V3Ga2N (P4132)
functional: r²SCAN+rVV10
bulk modulus: 220 GPa

Na3GdI3Br3 (Cm)
functional: r²SCAN+rVV10
bulk modulus: 14 GPa

ThAuAl2 (Cmcm)
functional: r2SCAN meta-GGA
bulk modulus: 113 GPa

Mn3Nb6O11 (P-3m1)
functional: r²SCAN+U
bulk modulus: 195 GPa

Hf2Co2Ga (Immm)
functional: r2SCAN meta-GGA
bulk modulus: 156 GPa

Zr2S3 (C2/m)
functional: r2SCAN meta-GGA
bulk modulus: 84 GPa

Zr3CTe (Pnma)
functional: r²SCAN+rVV10
bulk modulus: 150 GPa

Pd9Si2 (Pnma)
functional: DFT (PBEsol)
bulk modulus: 196 GPa